Simulation summary

According to DFT-HSE06, Cl6 Cs2 Tl1 Y1 [P2$_{1}$/c] has a calculated bandgap energy of 5.3 eV.

According to r²SCAN+U, ZrTaVO6 [P42nm] has an energy above hull (E$_{hull}$) of 35 meV per atom, a crystal density of 6.61 g/cm³ and a ΔH$_{f}$ (incl. SOC) of -3.217 eV atom⁻¹.

According to DFT-r2SCAN, La1 Pt1 Si1 [I4$_{1}$md] has a resistivity × MFP, worst axis of 28.0 ×10⁻¹⁶ Ω m².

According to DFT-r2SCAN, CsBaRhH6 [F-43m] has a calculated bandgap energy of 3.1 eV.

At the DFT-r2SCAN level, Cr2 Hf1 S4 [C2/m] shows a C11 of 135 GPa, a C12 of 52.6 GPa, a C13 of 50.9 GPa, a C22 of 133 GPa, a C23 of 30.7 GPa and a C33 of 138 GPa.

According to r²SCAN shifted to the HSE06 gap, O8 Pu1 Rb1 S2 [P2/c] has an optical absorption edge at 1 μm⁻¹ (direct transitions only) of 3.69 eV, a calculated excess of the optical onset over the energy gap of 0.02 eV, an optical absorption edge at 10 μm⁻¹ (direct transitions only) of 6.70 eV, a direct absorption coefficient at 589 nm of 0.00 per μm and an ideal PCE at 0.5 μm absorber thickness (direct transitions only) of 0.2 %.

According to DFT-HSE06, Cs3Cu2F7 [I4/mmm] has a maximum absolute local magnetic moment on Cu (atomic-sphere integration) of 0.83 Bohr magnetons.

At the DFT-r2SCAN level, Ag6AuSn [P-6m2] shows a mean interband ε″ (800–2500 nm) of 68.

At the DFT-r2SCAN level, Ba2PtSn6 [P-3m1] shows an ε$_{2}$ at 3 eV excluding the intraband (Drude) term of 15 and an ε$_{2}$ at 5 eV excluding the intraband (Drude) term of 6.8.

At the DFT-r2SCAN level, Ge1 Mn4 Ni15 [P4/mmm] shows a formation energy of -0.2 eV atom⁻¹.

At the DFT-r2SCAN level, Mg1 Sr6 Zn2 [Immm] shows a ħω_p of 1.86 eV, a v$_{F}$,rms of 2.60 ×10⁵ m/s, a ρλ of 40.5 ×10⁻¹⁶ Ω m², a minimum unscreened plasma frequency of 1.60 eV, a maximum plasma energy ħω_p of 2.11 eV and an electrical resistivity times electron mean free path (ρ·λ) for transport along the best axis of 32.9 ×10⁻¹⁶ Ω m².

According to DFT-r2SCAN, Rb2KAl3F12 [R-3m] has an energy above hull (E$_{hull}$) of 5 meV per atom, a crystal binding energy relative to isolated atoms of 4.96 eV atom⁻¹ and a crystal density of 3.36 g/cm³.